optB88-vdW on rev-vdW-DF2 geometries gives an ordered monolayer of the amine C6H7N (R-NH2 → RNH2*, R = phenyl) on clean rutile TiO2 (110) surface (molecules packed at 5.23 per nm², 2 to a cell) (remark: not checked against measurements; sensitive to the slab's thickness; not every molecule is bonded to the surface) an average reaction energy per adsorbate (uncoated surface and gas as reference, negative = favourable) of -1.31 eV.
r²SCAN + T-matrix and Boltzmann transport gives a Be-for-Ga substitution in ZnInGaO4 (zinc indium gallium oxide) (#160) (ordered structure, charge state +1, phonon-carrier scattering neglected, defect concentration 1×10²⁰ cm⁻³, directionally averaged) (remark: this method missed its lab check on dopants that give free carriers; the defect's scattering is probably a little low; the real, disordered material conducts heat much less well) a lattice thermal conductivity (T = 300 K, boundary mean free path Λb = 20 nm) of 4.63 W/(m K), a lattice thermal conductivity (T = 300 K, boundary mean free path Λb = 100 nm) of 7.44 W/(m K) and a lattice thermal conductivity (T = 300 K, boundary mean free path Λb = 1000 nm) of 12.2 W/(m K).
hybrid DFT (HSE06) gives the C interstitial paired with Sb at a substitutional site in Si (total spin moment of 1 μB in the 0 charge state and 0 μB in the -1 charge state) a configuration coordinate displacement ΔQ for the 0/-1 transition of 3.32 amu^½ Å and a peak atomic displacement for the 0/-1 charge-state pair of 0.26 Å.
rev-vdW-DF2 predicts that the reaction TaCp(CO)4(g) + 2 SiH3N(CH3)2(g) → TaSi2(s) + 2 CH3NCH2(g) + 5/2 C2H4(g) + 4 CO(g) + 3/2 H2(g) (remark: this method missed its lab check, putting depositions too far uphill) has a reaction energy from total electronic energies of 5.10 eV, a free energy of reaction, ΔGr, at 200 °C and a partial pressure of 1 bar for each gas of 0.00 eV, a free energy of reaction, ΔGr, at 300 °C and a partial pressure of 1 bar for each gas of -0.99 eV and a free energy of reaction, ΔGr, at 400 °C and a partial pressure of 1 bar for each gas of -1.96 eV.